First-principles data

[binary-encounter-Bethe (BEB) theory on Hartree-Fock orbitals with an ωB97M-V threshold] gaseous AlCl3(thf), name: trichloro(tetrahydrofuran)aluminium (remark: not checked against measurements): total electron ionization cross section at 12 eV = 0.171 Å², total electron ionization cross section at 15 eV = 2.23 Å², total electron ionization cross section at 20 eV = 7.13 Å², total electron ionization cross section at 30 eV = 14.3 Å², total electron ionization cross section at 50 eV = 20.5 Å², total electron ionization cross section at 70 eV = 21.9 Å²
[r2SCAN+rVV10] tetragonal (P42/nmc) HfO2 with Gd on 6.25% of the cation sites and compensating vacancies on 1.56% of the O sites, clamped to the polar phase's (001) plane at -3% biaxial strain, in its own lowest orientation, one quasi-random Hf30Gd2O63 cell (remark: not checked against measurements): direction-averaged optical permittivity = 4.74
[r2SCAN meta-GGA] amorphous Ga2O3, O atom (of a hydroxyl; neighbours Ga at 1.93 Å (which has 5 O), Ga at 1.96 Å (5 O); H at 0.981 Å; 0.98 Å from the defect) at interstitial H (charge -1; as a hydroxyl; nearest metals Ga at 2.4 Å, Ga at 2.5 Å, Ga at 2.5 Å, Ga at 2.6 Å and Ga at 2.7 Å) (remark: such values missed their lab check; a learned potential made the glass; metals trap two of the electrons, and in HSE06 such forms are almost never as stable as charge +1; includes a lasting rearrangement of the glass): ¹⁷O quadrupole coupling C_Q (eQV_zz/h) = 4.53 MHz, EFG asymmetry parameter η = 0.58
[PBEsol at r2SCAN's lattice] wurtzite gallium nitride in P6_3mc, fluorine in an interstitial position, charge -1, C3v symmetry, local vibrational mode: the 2nd highest of 4 found about its light atoms, mostly of atoms other than the defect's F, 2-fold degenerate (remark: further local modes may be missing): harmonic vibrational wavenumber = 773 cm⁻¹
[r2SCAN meta-GGA] S solute at the Σ5(310)[001] STGB in fcc Ir, areal solute density 1/0.94 nm⁻² (remark: this method missed its lab check): E_seg at the most favorable segregation site, relative to a substitutional site in bulk Ir (negative if bound) = -2.06 eV
[ωB97M-V//ωB97X-D3(BJ)] gas-phase dissociation Se(SiMe3)2⁺ → Se(SiMe3) + SiMe3⁺ (remark: not checked against measurements): energy of dissociation at 0 K = 1.82 eV
[DFT (PBEsol)] Be-doped rock-salt MgO (1 Be replacing Mg in 16 formula units), (001) film, 0% epitaxial strain, R3m structure, pseudocubic cell with a ≤ b (remark: not checked against measurements): a = 4.197 angstrom, b = 4.197 angstrom, c = 4.197 angstrom, formula unit volume V_fu = 18.48 Å3, maximum absolute deviation of the lattice angles α, β, γ from 90° = 0.2 deg
[r2SCAN-D4//ωB97X-D3(BJ)] the gas-phase dissociative electron attachment e⁻ + GeCp(OH) → GeCp + OH⁻ (remark: not checked against measurements): thermochemical threshold at 0 K = 2.64 eV
[DFT-LDA] polar o-ZrO2 co-doped with cation-site Sc (3.12%) and anion-site Cl (1.56%), unstressed, disorder represented by a single Zr31ScO63Cl quasirandom cell: average low-frequency dielectric constant at constant strain = 24.7, κ along the long axis a (static, fixed strain) = 21.5, static dielectric constant along b at fixed strain = 26.6, κ along the polar axis c (static, fixed strain) = 25.9
[DD-RSH-CAM] α-quartz silica in P3_221, phosphorus at the oxygen position (remark: the host's gap may be too wide; this method missed its lab check): (2+/3+) defect level above the top of the valence band = 3.13 eV, (2+/3+) defect level below the bottom of the conduction band = 7.80 eV, (+/2+) defect level above the top of the valence band = 3.96 eV, (+/2+) defect level below the bottom of the conduction band = 6.97 eV, (0/+) defect level above the top of the valence band = 4.25 eV, (0/+) defect level below the bottom of the conduction band = 6.67 eV
[PBEsol ΔSCF on r2SCAN geometries] bixbyite scandium oxide, vacancy on the oxygen sublattice, charge +2, atom: Sc with 5 O at 1.96 to 2.09 Å, 2.3 Å from the defect (remark: such values missed their lab check, which had only other elements): Sc 2p BE shift referenced to the same crystallographic site in the pristine host = 0.39 eV, Sc 2p core-level shift with respect to the site-averaged pristine bulk value = 0.46 eV
[r2SCAN on r2SCAN+rVV10 geometries] Mo(110) with half a monolayer of O adsorbed at three-fold hollows in a (2×1) pattern, C atom (in C6H18HfN3; bonded to 3 H and N; one of 6 alike) of reacted Hf(NMe2)4 (split into C6H18HfN3 (on Mo and O) and C2H6N (on Mo)), adsorbed at a surface density of 0.89 × 10¹⁴ per cm² (remark: other products may be lower): Bader atomic charge q(C) in the electronic ground state = 0.30 e, Bader charge on core-ionised C, counting the hole's positive charge = -0.79 e, number of electrons gained by the adsorbate on core-hole formation from Bader analysis, which overestimates the charge transfer = 0.45, spread of initial-state C 1s binding-energy shifts over like sites (maximum minus minimum) = 0.38 eV
[r2SCAN + harmonic transition-state theory] Si dangling bond (three O back bonds) near the SiO2/Si(001) interface (model 3), 3.6 Å into the amorphous SiO2 from interface 2, total charge 0, reaction: Si-H + H′2 → Si-H′ + HH′ (remark: one path at one site in one model; only H's modes are counted; no tunnelling; the same calculation in HSE06 missed its lab check): factor by which the forward reaction is faster with hydrogen than with deuterium at 125 °C = 2.0, factor by which the forward reaction is faster with hydrogen than with deuterium at 400 °C = 2.0, reverse-rate isotope ratio, H over D, at T = 125 °C = 1.7, reverse-rate isotope ratio, H over D, at T = 400 °C = 1.9
[DFT-LDA] Mg-doped, O-deficient anatase TiO2 (1 Mg_Ti + 1 V_O in 12 f.u.), lowest-energy config. found, stress σ = 0, s.g. P1, ideal anatase axes a ≤ b (remark: the same calculation in PBEsol on the r2SCAN+rVV10 structure missed its lab check): electronic contribution to the permittivity along a = 6.21, bb component of the electronic dielectric tensor = 5.79, c-axis electronic dielectric constant = 5.70
[r2SCAN+rVV10] oxygen vacancy near the a-HfO2/a-In3GaZn2O8 interface, 1.4 Å into the amorphous HfO2 from interface 2, total charge 0, reaction: the O vacancy + H2 → 2 H on its cations (remark: one path at one site in one model; the H2 is bound to the site; not checked against measurements): transition-state energy relative to the isolated neutral site and gas-phase H2 = 0.93 eV, energy of the reaction-path end point relative to the neutral site and H2 at infinite separation = -0.31 eV
[PBE0-D3(BJ)//ωB97X-D3(BJ)] gaseous Ir(OMe)2, name: dimethoxoiridium (remark: not checked against measurements): vertical detachment energy of the anion = 1.97 eV